{"formula": "initially clean Cu(111) surface with Br at a coverage of 1.5 × 10¹⁴ cm⁻²", "case": "recoil ejection of Br from the surface, T = 0 K, cell area A = 0.66 nm², E_recoil = 3.488 eV, outward and ⊥ surface, outermost Br bound to 3 substrate Cu atoms, single trajectory", "xc": "r2SCAN molecular dynamics", "kinetic energy of the Br along the normal (at 21.04 fs) [eV]": 2.84, "kinetic energy of the Br along the normal (at 39.23 fs) [eV]": 2.11, "kinetic energy of the Br along the normal (at 65.46 fs) [eV]": 1.34, "kinetic energy of the Br along the normal (at 92.57 fs) [eV]": 0.90, "kinetic energy of the Br along the normal (at 134.42 fs) [eV]": 0.60}
{"formula": "SrCu2Ga", "sg": "R-3m", "case": "r2SCAN structure", "xc": "DFT-PBEsol", "product ρλ of resistivity and mean free path (constant mean free path, along a) [×10⁻¹⁶ Ω m²]": 9.19, "product ρλ of resistivity and mean free path (constant mean free path, along c) [×10⁻¹⁶ Ω m²]": 34.4, "product ρλ of resistivity and mean free path (constant mean free path, from the conductivity's mean over directions) [×10⁻¹⁶ Ω m²]": 12.2}
{"formula": "180° DW on (100) in o-Hf₀.₅Zr₀.₅O₂ (Pca21)", "case": "with the tetragonal pattern kept and the polar layers in register, cations ordered in planes that alternate along c", "xc": "r2SCAN+rVV10", "remark": "not checked against measurements; the cell's two walls differ", "wall energy [mJ/m²]": 251.7, "barrier for the whole wall to move one step (with oxygen staying in its cation tetrahedron) [mJ/m²]": 100.3, "field that removes the barrier for the whole wall to move at 0 K (with oxygen staying in its cation tetrahedron) [MV/cm]": 9.6}
{"formula": "the gas-phase ligand exchange MoO2I2 + Al(CH3)3 → MoO2(CH3)I + Al(CH3)2I", "xc": "r2SCAN-D4//ωB97X-D3(BJ)", "remark": "not checked against measurements; the saddle lies below the separated products", "activation enthalpy at 298 K (from separated reactants, singlet path) [kJ/mol]": -46.0}
{"formula": "hydroxylated monoclinic-phase HfO₂ (-111), OH site density 2.3 per nm² terminal plus 2.3 per nm² bridging", "case": "reaction O-H* + O-Hf(MeCp)2(OMe)* → (O)2Hf(MeCp)2* + MeOH (later ligand exchange; following O-H* + Hf(MeCp)2Me(OMe) → O-Hf(MeCp)2(OMe)* + CH4; the grafted Hf is bonded to one O of the surface), cell cross-section 1.31 nm² parallel to the surface", "xc": "r2SCAN+rVV10", "remark": "this method missed its lab check on barriers; other bonds change too", "activation barrier [eV]": 1.36, "reverse barrier (from the adsorbed products) [eV]": 0.00, "overall barrier (largest rise from any state to a later one, desorption included) [eV]": 1.99}
{"formula": "bare α-Al2O3(0001)", "case": "surface Al atom (bonded to 3 O, and to Cl of the adsorbate; 0.4 Å above the adsorbate-free surface's top heavy atom; one of 3 alike) beside reacted NbCl5 (split into Cl4Nb (on Al and O) and Cl (on Al)), coverage 0.73 per nm²", "xc": "r2SCAN ΔSCF on r2SCAN+rVV10 geometries", "remark": "its lab check passed, but had no case like this; its calibration, in a metal, may not carry over; other products may be lower", "core-level Al 2p3/2 binding energy (from the vacuum level of the adsorbate-free surface, calibrated to one measured line) [eV]": 79.01}
{"formula": "the gas-phase dissociative ionization e⁻ + AlMe(CF3) → Al(CF3)⁺ + CH3 + 2 e⁻", "xc": "ωB97M-V//ωB97X-D3(BJ)", "remark": "not checked against measurements", "thermochemical threshold energy at 0 K [eV]": 10.33}
{"formula": "interstitial H in a stack of amorphous HfO2 between TiN(001) electrodes with 5.2 more O per nm²", "case": "2.4 Å from the electrode's outer plane at interface 1, 8.6×10¹³ per cm²", "xc": "DFT-PBEsol", "remark": "one site in one model; only its sign was checked against measurements", "shift of the electron barrier (positive if the effective work function rises) [eV]": -0.07}
{"formula": "amorphous InGaZnO4 of low density (5.24 g/cm³)", "case": "24 In atoms, defect-free, quenched sample 3", "xc": "DFT-r2SCAN", "remark": "not checked against measurements; a learned potential made the glass", "standard deviation over atoms of the initial-state In 1s shift [eV]": 0.42, "lowest initial-state In 1s binding-energy shift (relative to their mean) [eV]": -0.58, "highest initial-state In 1s binding-energy shift (relative to their mean) [eV]": 1.12}
{"formula": "CCHCHCHC adsorbed on Si-terminated Mo5Si3(110)", "xc": "rev-vdW-DF2", "remark": "this method missed its lab check", "formation energy (against CH4(g) and H2(g)) [eV]": 5.62}
{"formula": "the aqueous cleavage of the Ga-O bond of Ga(OH)2(H2O)-OSi(OH)3 (a cluster model of a silicate of Ga) by OH⁻", "case": "3 further explicit waters, etchant at 1 mol/L, hydrolysis", "xc": "r2SCAN-D4/SMD//B3LYP-D4", "remark": "this method missed its lab check; the metal has fewer neighbors than in many solids, so may react far more easily than its film; the metal may hold too few waters; ωB97M-V's barriers on metals are below measured ones; forms with a further bridge, which can be much lower, were left out", "Gibbs energy barrier at 25 °C (largest rise from the reactants or any minimum reached first) [kJ/mol]": 49.2, "log10 of the Eyring rate per bond in s⁻¹ (25 °C, 1 mol/L of etchant)": 4.2}
{"formula": "free-standing (011) slab of polar orthorhombic (Pca21) ZrO₂ with 8 cation layers", "case": "polar axis c, in-plane lattice relaxed, with areas as cut, with 1 × (OH⁻ added on the positive face and H⁺ added on the negative face) per 38 Å² cell", "xc": "LDA on r2SCAN+rVV10 geometries", "remark": "not checked against measurements", "surface energy (mean of both faces, relative to the crystal and free H2O at 0 K) [J/m²]": 1.13, "energy relative to the bulk monoclinic (P21/c) phase and free H2O at 0 K [meV per cation]": 375.0, "energy of the crystal that it was cut from relative to the bulk monoclinic (P21/c) phase [meV per cation]": 40.1}
{"formula": "isolated neutral Ne–Tl diatomic system", "case": "state: lowest found, energy reference: free atoms", "xc": "scalar-relativistic MP2", "remark": "not checked against measurements", "interaction energy (0.6 Å apart) [eV]": 701.1, "interaction energy (0.7 Å apart) [eV]": 413.9, "interaction energy (0.8 Å apart) [eV]": 255.5}
{"formula": "the reaction HCOOH* → HCO* + OH* on Ir(111)", "xc": "harmonic transition-state theory on r2SCAN+rVV10//rev-vdW-DF2", "remark": "the same calculation in rev-vdW-DF2 missed its lab check on barriers", "log10 of the forward rate constant in s⁻¹ (200 °C)": 8.6, "log10 of the forward rate constant in s⁻¹ (300 °C)": 9.2, "log10 of the forward rate constant in s⁻¹ (400 °C)": 9.6, "log10 of the backward rate constant in s⁻¹ (300 °C, per site at unit coverages)": 9.6, "log10 of the reaction probability per collision from the gas (300 °C)": -0.1}
{"formula": "bare Au(111) substrate", "case": "ordered monolayer of the carboxylic acid C13H26O2 (R-COOH → RCOO* + ½ H2, R = dodecyl), coverage 4.58 molecules nm⁻², 1 per surface cell", "xc": "rev-vdW-DF2", "remark": "without the herringbone reconstruction", "number of gauche bonds in the tails [per cell]": 0, "mean number of bonds to the surface [per molecule]": 2, "mean bond length from the molecule's O to the surface's Au [Å]": 2.24}
{"formula": "HfO₄Zr", "sg": "Pc", "case": "La_Hf defect, polar orthorhombic phase, Hf and Zr in alternate (001) planes, charge +1, spin 1, about C1 symmetry, nucleus: La with 8 O at 2.29 to 3.04 Å, part of the defect, 4.7 Å from the atom with the most spin", "xc": "r2SCAN on HSE06 geometries", "remark": "a lower, rearranged state exists; the defect's images may have set the spin's place; the isotropic part lacks core polarization", "isotropic ¹³⁹La hyperfine coupling a [MHz]": 78.5, "axial ¹³⁹La hyperfine coupling b (A∥ = a + 2b) [MHz]": 22.5}